1. strontium platinum oxide (Sr$_{3}$Pt$_{2}$O$_{6}$) in C2/c: r2SCAN B/G ratio 2.26, longitudinal wave speed c$_{L}$ 4.70 km s⁻¹, shear-wave speed c$_{s}$ 2.48 km s⁻¹, Debye-averaged speed of sound 2.77 km s⁻¹, Debye temp. 339 K, κ$_{min}$ 0.91 W m⁻¹ K⁻¹
2. yttrium magnesium germanide (Y$_{2}$Mg$_{2}$Ge$_{3}$) in C2/m: r2SCAN mean atomic volume 23.0 A^3/atom
3. ErPdIn in P-62m: r2SCAN E$_{f}$ -0.91 eV per atom
4. intermetallic Ti$_{5}$NbPt$_{2}$ in P$\bar{4}$m2: r2SCAN net spin moment 0.00 μB/atom
5. thallium lead erbium chloride (TlPbErCl$_{6}$) in P$\bar{3}$1c: r2SCAN+rVV10 (remark: 4f levels left out) convex hull distance ΔE$_{hull}$ 48 meV per atom, D$_{calc}$ 4.56 g/cm³, formation energy per atom including spin-orbit coupling -1.885 eV per atom
6. intermetallic La$_{6}$Co$_{2}$Sn in Immm: r2SCAN net spin moment 0.00 μB/atom
7. Pd3Ga in P4/mbm: r2SCAN E$_{f}$ -0.49 eV per atom
8. Pt2TeSe3 in C2/m: r2SCAN+rVV10 intralayer electron effective mass 0.39 mₑ, electron DOS mass m$_{de}$ 1.1 mₑ, conduction band effective density of states N$_{c}$ at room temperature 2.9e+19 cm⁻³, CB1–CB2 separation 0.37 eV, hole effective mass m$_{p}$* 0.85 mₑ, hole eff. mass (in-plane) 0.82 mₑ
9. intermetallic Sr$_{2}$MgPt$_{4}$Ga$_{3}$ in P$\bar{4}$m2: r2SCAN Mg quadrupolar coupling magnitude 1.85 MHz, highest pure quadrupole resonance frequency of magnesium 0.555 MHz
10. A-site-ordered perovskite Cu$_{3}$Mn$_{4}$ThO$_{12}$: r2SCAN+U modulus of the Cu atomic spin moment with SO coupling 0.63 μB, modulus of the Mn atomic spin moment with SO coupling 3.12 μB, net μ$_{spin}$ (SOC) 11.00 μB per formula unit
11. RbBiGeO$_{4}$ in P2$_{1}$/m: r2SCAN energy spacing of the two uppermost valence bands 0.03 eV
12. intermetallic TmTi$_{2}$Ga$_{4}$ in I4/mmm: r2SCAN electron occupation of the 4p subshell per gallium atom 2.3, DOS-weighted average of E − E$_{F}$ over occupied Ga 4p states -3.11 eV